PBEsol on HSE06 geometries predicts that C on O's site next to S on O's site in monoclinic HfO2 (P21/c) (charge +1, spin 1/2, on the O site with 3 Hf at a mean 2.08 Å and the O site with 3 Hf at a mean 2.08 Å, about C1 symmetry, nucleus: S with 1 C at 1.72 Å and 4 Hf at 2.42 to 3.06 Å, part of the defect, 1.72 Å from the atom with the most spin) (remark: the isotropic part lacks core polarization) has an isotropic component of the sulfur-33 hyperfine interaction of -2.08 MHz and an anisotropic ³³S hyperfine parameter b (A∥ = a + 2b) of 12.2 MHz. rev-vdW-DF2 predicts that the band of the skeletal bend at C bonded to O, Ru and W (mixed with the skeletal bend at C bonded to O and W; skeletal bend at W bonded to four C and four Ru; the higher in wavenumber of 2 such; one mode per cell) at the reacting site after the step W(CO)5* → W(CO)4* + CO* (earlier: W(CO)6 dissociates at its bond to CO) on pristine Ru(0001) slab (cell area 1.0 nm²) (remark: such values missed their lab check in r2SCAN+rVV10; the product may have lower forms) has a harmonic frequency of 388 cm^-1. GGA-PBEsol gives C at the Σ13 (431)[-111] STGB in bcc W (A = 1.02 nm² per solute) (remark: only its sign in r2SCAN was checked against measurements) a Rice-Wang strengthening energy per solute atom (positive = strengthening, negative = embrittling), solute left at its as-cleaved site of 0.33 eV. r²SCAN gives an O atom (bonded to 2 In and 2 Zn; 2.88 Å from the defect) at an O vacancy (charge 0; the missing O was bonded to 4 Zn; nearest metals Zn at 1.6 Å, Zn at 1.7 Å, Zn at 1.8 Å, Zn at 2.4 Å and Zn at 3.4 Å) in amorphous oxide of In and Zn in the atomic ratio 1:2 (remark: not checked against measurements; a learned potential made the glass; with the core hole its sign may differ) an O 1s binding energy shift in the initial-state approximation, relative to the O mean in the pristine film of 0.02 eV and an O 1s binding energy shift without final-state effects, relative to the same atom in the absence of the defect of -0.02 eV. HSE predicts that O vacancy close to the Si(110)/SiO2 interface (d = 2.6 Å from interface 2 into a-SiO2, local coordination 2 × Si) (remark: one site in one model; the carrier is trapped on other atoms nearby; its rebonding leaves an atom further out short of a bond; this method missed its lab check) has a U_eff (q = +1) of -1.26 eV. dielectric-dependent range-separated hybrid r2SCAN predicts that substitutional Fe on the Pt site in freestanding 1T-PtS2 monolayer has a favoured charge state q for EF in the middle of the gap of 0.00 e, a most positive stable charge state of 1 e and a most negative stable charge state of -1 e. r2SCAN ΔSCF predicts that an O atom (bonded to 3 Hf at 1.97 to 2.78 Å; 3.0 Å from the defect's centre; 4.5 Å into the monoclinic HfO2(010) from the electrode's outer plane) at interstitial O (4.1 Å into the monoclinic HfO2(010) from the electrode's outer plane) in a stack of monoclinic HfO2(010) between TiN(001) electrodes (remark: atoms' shifts narrowly missed their lab check; one small model of the interface; the stack has a lower, rebuilt form; includes a wider rearrangement of the stack; atoms move off their sites; the oxide's binding energies are probably too high) has a Fermi-level-referenced O 1s binding energy (calibrated with one measured line) of 530.69 eV. rev-vdW-DF2 on r2SCAN+rVV10 geometries predicts that the reaction Si-Si + NH3 → Si-NH2 + H-Si of one molecule with one Si-Si bond in silicon-rich hydrogenated amorphous silicon nitride (SiN:H) with 13% H (modelled as Si52N56H16) (at one 2.37 Å bond picked as typical, with the attacked Si bonded to 2 N and 2 Si, and the leaving Si to 1 H, 2 N and 1 Si at angles of 100°, 114° and 119° to the bond) (remark: not checked against measurements; the glass is a bond-switching model) has an energy of the molecular precursor state relative to the gas-phase molecule plus the empty glass of -0.55 eV. harmonic transition-state theory on RPBE//rev-vdW-DF2 predicts that CH3C(CH2)(CH3)N* dissociation to CH3C(CH2)CH3* + N* over Si-precovered, Si-terminated Mo3Si(110) (14.8 adatoms/nm²) (surface cell area 1.35 nm²) (remark: the surface itself rearranges; the layer rearranges into a higher form than its reference, and a lower one may exist; an adsorbed state may be short-lived; the layer rearranges into a lower form than its reference; the layer has a lower arrangement that the search missed; the barrier may be too low, as DFT didn't follow the whole path) has a log10 kb (s⁻¹ per site, unit coverages) at 300 °C of 6.2. harmonic transition-state theory on RPBE//rev-vdW-DF2 gives the splitting of surface-bound HI into hydrogen and iodine adatoms on the (110) face of molybdenum already carrying 1.7 C6H6 per square nanometer (surface cell area 1.75 nm²) a lg(k_fwd/s⁻¹) at 200 °C of 12.4, a lg(k_fwd/s⁻¹) at 300 °C of 12.5, a lg(k_fwd/s⁻¹) at 400 °C of 12.6 and a log10 kb (s⁻¹ per site, unit coverages) at 300 °C of -7.4. r2SCAN ΔSCF on r2SCAN+rVV10 geometries predicts that an O atom (in O4Ru; bonded to Ru; one of 2 alike) of reacted RuO4 (turned into CH3O4Ru (with CH3 from the slab, on Si)) on CH3-capped (101) facet of SiO2 in the α-cristobalite phase with 4.9 Si–CH3 bonds per nm² (surface coverage 0.61 nm⁻²) (remark: its lab check passed, but had no case like this; other products may be lower) has an initial-state term of ΔEB(O 1s) relative to the substrate line of 1.94 eV. r²SCAN predicts that Be migration by the vacancy mechanism in Ni3Si (Pm-3m) (on Ni's site, paired with a vacancy of Ni) (remark: not checked against measurements) has a solute–vacancy binding energy (positive = attractive) of 0.03 eV. B3LYP-D4/C-PCM predicts that the first intermediate species in the mechanism by which NH2O⁻ splits the Si–Ge linkage of SiH3–GeH3 (a molecular cluster model of SiGe) in water (3 further explicit waters, etchant at 1 mol/L, associative path; at this point: adduct) has a Si–Ge distance to the leaving group of 2.552 angstrom, an interatomic distance between Si and O in the new bond of 1.868 angstrom and an angle θ between the newly formed bond and the bond to the leaving group (LG) of 177 °. r2SCAN+rVV10 gives the reaction Hf(CH3)* + F* + Al(CH3)3(g) → Hf(CH3)2* + AlF(CH3)2(g) at a top Hf atom (originally bonded to 6 F) on HfF4(-111) (1.78 nm² cell) (remark: not checked against measurements) a reaction energy of ligand uptake of 0.32 eV. transition-state theory on HSE06-D3(BJ)//r2SCAN+rVV10 predicts that the reaction PH2* → PH* + H* (decomposition of an adsorbed fragment; the group's H moves to a surface Si atom that is three or more bonds from its site, and its P atom bonds to a surface Si atom that is bonded to its site) at two neighbouring rebonded atoms at a step's foot (Si-PH2 and Si-H) on otherwise clean Si(001)-2×1 with rebonded SB steps (4.73 nm² cell) (remark: r2SCAN+rVV10 missed its lab check on barriers; a bare dimer is flat rather than buckled in some state; a spin crossing wasn't calculated; the steps were kept buckled, though a level form with spins is lower in some methods) has a log10[k(400 °C)/s⁻¹] of 3.4, a log10[k(600 °C)/s⁻¹] of 5.6, a log10[k(800 °C)/s⁻¹] of 6.9 and a log10[k(1000 °C)/s⁻¹] of 7.9. HSE predicts that a complex of an interstitial H atom and W substituting for Hf in ordered Hf0.5Zr0.5O2 (Pc) (spin state with total moment 1 μB for defect charge 0 and 2 μB for defect charge -1, metastable form of the defect at charge 0) (remark: the host also self-traps holes; such values missed their lab check) has an emission FWHM at 0 K for hole capture in charge state -1 of 0.53 eV. harmonic transition-state theory on r2SCAN+rVV10//rev-vdW-DF2 gives Si3H8(ads) → SiH3SiHSiH3(ads) + H(ads) on tetragonal WSi2(112) (Si termination, Si precoverage 14.5 nm⁻²) (surface cell area 1.24 nm²) (remark: the same calculation in rev-vdW-DF2 missed its lab check on clean surfaces' barriers; the surface itself rearranges; the layer rearranges into a lower form than its reference; an adsorbed state may be short-lived; the search may have missed a lower arrangement of the layer) a lg(k_fwd/s⁻¹) at 200 °C of 8.2, a lg(k_fwd/s⁻¹) at 300 °C of 8.9 and a lg(k_fwd/s⁻¹) at 400 °C of 9.4. HSE predicts that a complex of a vacancy on the O sublattice and Sr substituting for La in A-type La2O3 (charge 0, spin 1/2, on the O site with 6 La at a mean 2.73 Å, about Cs symmetry, nucleus: La with 7 O at 2.35 to 2.73 Å, 3.82 Å from the atom with the most spin, mean of 2 alike) (remark: the isotropic part lacks core polarization) has a ¹³⁹La isotropic hyperfine coupling constant of 11.0 MHz and an anisotropic ¹³⁹La hyperfine coupling constant b (A∥ = a + 2b) of 0.19 MHz. r²SCAN gives amorphous Ta4N with one Ta atom replaced by Au (unweighted average over sites) (remark: not checked against measurements; a learned potential made the glass) an E_f of the substitutional defect relative to bulk Au and bulk Ta of 1.01 eV. HSE predicts that a V_O–2F complex near the HfO2/Ge(001) interface (in amorphous HfO2, 0.4 Å from interface 1, where the upper (001) face of Ge meets HfO2) (remark: one site in one model; includes a wider rearrangement of the stack; not checked against measurements) has a binding energy (positive if bound) relative to 2 separate atoms of interstitial F 3.4 Å into the amorphous HfO2 (Fermi level at the VBM of Ge) of 4.94 eV, a binding energy (positive if bound) relative to 2 separate atoms of interstitial F 3.4 Å into the amorphous HfO2 (Fermi level at mid-gap of Ge) of 4.28 eV and a binding energy (positive if bound) relative to 2 separate atoms of interstitial F 3.4 Å into the amorphous HfO2 (Fermi level at the CBM of Ge) of 3.61 eV. r²SCAN predicts that a Zn atom (with a share of the trapped electrons; neighbours O at 1.90 and 2.01 Å; nearest metal In at 2.55 Å; 1.17 Å from the defect) at an O vacancy (charge 0; the missing O was bonded to 1 In and 2 Zn; nearest metals Zn at 1.2 Å, In at 1.8 Å, Zn at 2.5 Å, Zn at 3.3 Å and Zn at 3.3 Å) in amorphous In-Ga-Zn oxide (In:Ga:Zn = 2:1:3) (remark: such values missed their lab check; a learned potential made the glass) has a ⁶⁷Zn NMR quadrupolar coupling parameter C_Q of 44.4 MHz and an electric-field-gradient (EFG) asymmetry η of 0.56. r2SCAN+rVV10 predicts that a 4-atom Re cluster on bare TaC(100) (lowest form found, unreacted with the surface) (remark: this method missed its lab check) has a cluster binding energy per atom vs. separated adatoms on the surface (positive = bound) of 1.86 eV, a detachment energy of one atom to an isolated adatom of 3.37 eV, an energy per atom relative to the bulk metal of 1.78 eV, an E_bind per atom, free-atom reference (positive = stable) of 6.18 eV and a fragmentation energy, N → 2 + 2 atoms, both fragments adsorbed of 3.41 eV. DD-r2SCAN predicts that As on Si's site next to S on C's site in 4H-SiC (P63mc) (in its lowest form at each charge) (remark: not checked against measurements) has a lowest principal elastic dipole moment at charge +1 and EF = Ev (positive sign: defect expands the lattice) of 20.6 eV, a second-largest principal value of the elastic dipole tensor Pij at q = +1 with the Fermi level at the valence band edge (positive sign for expansion) of 20.6 eV and a maximum eigenvalue of the elastic dipole tensor Pij for q = +1 and EF = E_VBM (positive = expansive) of 22.5 eV. harmonic transition-state theory on optB88-vdW//rev-vdW-DF2 gives the elementary step C2H4* → 2CH2* on RuAl(110) (Al/Ru-terminated) (remark: the same calculation in rev-vdW-DF2 missed its lab check on barriers) a lg(k_fwd/s⁻¹) at 200 °C of 0.8, a lg(k_fwd/s⁻¹) at 300 °C of 3.0, a lg(k_fwd/s⁻¹) at 400 °C of 4.5, a log10 kb (s⁻¹ per site, unit coverages) at 300 °C of 4.5 and a log10 of the reactive uptake coefficient per gas-surface collision at T = 300 °C of -2.8.